{"compound": "amorphous indium gallium zinc oxide with an atomic ratio of In:Ga:Zn = 2:1:1", "system": "O atom (of a hydroxyl; neighbours Ga at 1.87 Å (which has 4 O), Ga at 1.92 Å (5 O); H at 1.004 Å; 1.0 Å from the defect) at an O vacancy holding two H (charge +2; as one H on metal and a hydroxyl; the missing O was bonded to 2 Ga and 1 Zn; nearest metals Ga at 1.8 Å, Ga at 1.9 Å, Zn at 2.1 Å, Ga at 2.5 Å and Ga at 3.7 Å)", "method": "HSE06 ΔSCF on r²SCAN geometries", "remark": "a learned potential made the glass; without the cell's charged background, about 0.2 eV higher per unit of positive charge", "O 1s XPS binding energy shift vs. the mean over O atoms in the defect-free film [eV]": 1.96}